DFT results

crystal & space group & system & method & remark & result \\
\hline
Ta2W2S7Te & P1 & neutral W vacancy (6-fold site), 24-atom cell & optB88-vdW & doubtful: the cell, or its vacuum, may be too small for this result & density of states within about 0.4 eV of the Fermi level 0.359 states/eV per atom \\
BaSrCrNbO$_6$ & F$\bar{4}$3m & - & DFT-PBEsol & not the ground state & net magnetic moment 0.30 μB/atom \\
Ge$_4$Si$_3$ & I$\bar{4}$m2 & neutral Ge on the Si site (site 2 of 3), 70-atom cell, Si-rich & DFT-PBEsol & - & formation energy -0.03 eV \\
Cu$_2$HfS$_3$(110) slab & C2/m & 10.8 Å film & DFT-PBEsol & - & surface energy 0.64 J/m2 \\
Ba$_3$RuCu$_2$O$_9$ & P$\bar{3}$m1 & neutral Ru on the Cu site, 30-atom cell & hybrid DFT (HSE06) & doubtful & net spin moment of the cell 1 μB; largest spin moment on one atom 1.964 μB \\
Au$_4$Ag(110) slab & C2/m & 3.4 Å film & rMS-RPBEl & doubtful & density of states within about 0.2 eV of the Fermi level 0.386 states/eV per atom \\
SnGeSi & Imma & (010) surface, 6.3 Å film, hydrogen-capped & DFT (LDA) & - & calculated smallest direct gap 0.400 eV \\
Sc$_5$Se$_4$S & Immm & - & hybrid DFT (HSE06) & - & density of states within about 0.2 eV of the Fermi level 0.488 states/eV per atom \\